DFT results

At the r²SCAN level, Gd-substituted wurtzite Al0.67Sc0.33N (4.17% cation-site substitution) (σ = 0, single SQS configuration, Al30Sc16Gd2N48) shows a v_L along c at constant D of 8.30 km/s.
According to transition-state theory on ωB97M-V//r2SCAN+rVV10, bis(cyclopentadienyl)ruthenium adsorbed on a full inhibitor layer of trimethoxy(propyl)silane (bound by Si(nPr)(OMe)3 + H* → SiC5H13O2* + CH4O; 2.8 per nm²) on amorphous SiO2 film surface with an areal OH density of 4.1/nm² (in-plane cell area 1.45 nm²) (remark: not checked against measurements; one patch of a glass that a learned potential made; the slab has a lower form; with estimated vibrations) has an activation energy for molecular desorption from the Arrhenius equation at 250 °C of 0.46 eV, a log10(k_des/s⁻¹) for molecular desorption at 150 °C of 10.8, a log10(k_des/s⁻¹) for molecular desorption at 250 °C of 11.9 and a log10(k_des/s⁻¹) for molecular desorption at 350 °C of 12.6.
According to RPBE//rev-vdW-DF2, W(110) with adsorbed WCl3 (remark: the same calculation in rev-vdW-DF2 missed its lab check; some starts fell apart, so it may be short-lived) has an E_ad (negative = bound) of -4.24 eV and a formation energy relative to W(s), HCl(g) and H2(g) of -2.76 eV.
According to HSE06 on r2SCAN geometries, an O atom (bonded to 1 In, 1 Ga and 2 Zn at 1.93 to 2.16 Å) in amorphous InGaZnO4 (defect-free, quenched sample 6) (remark: such values missed their lab check; a learned potential made the glass) has a ¹⁷O quadrupole coupling C_Q (eQV_zz/h) of -1.14 MHz.
According to GGA-PBEsol, Pt_3 on clean W-terminated WC(0001) (most favorable adsorption geometry found, cluster unreacted with the surface) (remark: the same calculation in r2SCAN+rVV10 missed its lab check) has a binding energy per atom relative to isolated adatoms (positive = bound) of 0.10 eV, a dissociation energy for loss of one atom as an isolated adatom of 0.23 eV and a ΔE per atom relative to bulk metal of -0.65 eV.
According to r2SCAN+rVV10, La-substituted wurtzite Al0.67Sc0.33N (8.33% cation-site substitution) ((0001) layer biaxially strained by -3%, one Al28Sc16La4N48 quasirandom cell, no configurational averaging) (remark: not checked against measurements) has an a-axis lattice parameter of 3.229 angstrom and a cell parameter c of 5.261 angstrom.
At the rev-vdW-DF2 level, an ordered monolayer of the phosphonic acid C12H27O3P (R-PO(OH)2 → RPO3H* + ½ H2, R = dodecyl) on pristine Mo(110) (molecules packed at 3.58 per nm², 1 to a cell) (remark: this kind of calculation missed its lab check) shows a d_SAM (top uncoated-surface atom to top adsorbate atom, excl. H) of 12.3 angstrom.
At the r²SCAN level, a V_Al center in sapphire (aluminum(III) oxide) (N↑ − N↓ equivalent to 3 μB at q = +2 and 2 μB at q = +1) (remark: the same atoms are lower as another defect; the spin is unsure; from an extrapolated curve; such values missed their lab check) shows a lattice relaxation energy in charge state +2, starting from the relaxed structure of charge state +1 of 0.74 eV and a Huang–Rhys S of the final charge state +2 after a vertical transition at the geometry of charge state +1 of 11.